## Ga7P6As (R3m)
PET-MAD-S 1.6 (machine-learned potential) results
remark: without LO-TO splitting
highest zone-center phonon frequency: 382 cm⁻¹

## monoclinic BiLa$_3$S$_3$ (C2/m)
DFT-PBEsol results
remark: without LO-TO splitting
highest zone-center phonon frequency: 307 cm⁻¹

## Zn2STe (P3m1)
Stillinger-Weber (force field) results
remark: without LO-TO splitting
highest zone-center phonon frequency: 439 cm⁻¹

## rhombohedral ordered In$_{0.8}$Ga$_{0.2}$P$_{0.4}$Sb$_{0.6}$ (R3m), +2% biaxial strain parallel to (0001), zero out-of-plane strain
DFT-r2SCAN results
remark: without LO-TO splitting
highest zone-center phonon frequency: 326 cm⁻¹

## tetragonal ZnCd$_2$Se$_2$Te (I-4m2)
DFT-r2SCAN results
remark: without LO-TO splitting
highest zone-center phonon frequency: 190 cm⁻¹

## tetragonal NiMgSi (P4/nmm)
DFT (LDA) results
remark: without LO-TO splitting
highest zone-center phonon frequency: 363 cm⁻¹

## KMnF2Cl2 (P4/mmm)
PET-OMat-S (machine-learned potential) results
remark: without LO-TO splitting
highest zone-center phonon frequency: 448 cm⁻¹

## tetragonal Zn$_2$CuMgSe$_4$ (I-42m)
PET-OMAD-S (machine-learned potential) results
remark: without LO-TO splitting
highest zone-center phonon frequency: 281 cm⁻¹

## C3GeSi6 (R3m)
PET-OMat-S (machine-learned potential) results
remark: without LO-TO splitting
highest zone-center phonon frequency: 773 cm⁻¹

## orthorhombic AlSc$_2$Y$_3$N$_6$ (Cmmm)
PET-OMAD-S (machine-learned potential) results
remark: without LO-TO splitting
highest zone-center phonon frequency: 598 cm⁻¹

## tetragonal ordered AlAs$_{0.4}$Sb$_{0.6}$ (I-4m2)
DFT-r2SCAN results
remark: without LO-TO splitting
highest zone-center phonon frequency: 360 cm⁻¹

## Cd4SnGeO8 (C2/m), +0.5% biaxial strain in the (010) plane
DFT-HSE06 results
remark: without LO-TO splitting
highest zone-center phonon frequency: 644 cm⁻¹

## GaAl2B2N5 (R3m), -1.5% biaxial strain in the (0001) plane
DFT-PBEsol results
remark: without LO-TO splitting
highest zone-center phonon frequency: 1191 cm⁻¹

## orthorhombic Rh$_2$MgCaN$_2$ (Fmmm)
DFT-r2SCAN results
remark: without LO-TO splitting
highest zone-center phonon frequency: 876 cm⁻¹

## rhombohedral ordered AlAs$_{0.8}$Sb$_{0.2}$ (R3m), in the Ga$_5$As$_4$Sb lattice
DFT-r2SCAN results
remark: without LO-TO splitting
highest zone-center phonon frequency: 390 cm⁻¹

## trigonal SnCd$_5$S$_5$Te (P3m1)
DFT-HSE06 results
remark: without LO-TO splitting
highest zone-center phonon frequency: 257 cm⁻¹